PBEsol ΔSCF on HSE06 geometries run on Al2O3 on InGaZn4O7 (both amorphous), O atom (bonded to 3 Zn at 2.00 to 2.07 Å and 1 In at 2.17 Å; 6.0 Å from the defect's centre; 6.9 Å into the amorphous InGaZn4O7 from the interface) at N on O's site with added H (charge +3; spin moment 1 μB; 5.8 Å into the amorphous InGaZn4O7 from the interface) in a stack (remark: atoms' shifts narrowly missed their lab check; one small model of the interface; the mean of any spin-split line; includes a wider rearrangement of the stack; atoms move off their sites) finished: core-level O 1s binding-energy shift (relative to the same atom without the defect) = 0.55 eV